DFT results

Compound  Case  Theory  Remark  Log10 of the uptake rate on Ru(0001) over that on H-terminated SiC (150 °C)  Log10 of the uptake rate on Ru(0001) over that on H-terminated SiC (250 °C)  Log10 of the uptake rate on Ru(0001) over that on H-terminated SiC (350 °C)
bare Ru(0001) versus 4H-SiC(0001), with one H on each top Si atom  initial uptake of bis(ethylcyclopentadienyl)ruthenium after the inhibitor (dimethylamino)trimethylsilane (100 Pa; a full layer wherever it stays), precursor at 10 Pa  transition-state theory on rev-vdW-DF2//r2SCAN+rVV10 (no better than guessing on published processes)  this method missed its lab check on sticking probabilities; first steps on ideal surfaces, not a film's selectivity; this approach missed its lab check on selectivity; uptake on H-terminated SiC is rough; uptake on Ru(0001) is rough  30.4  24.3  20.0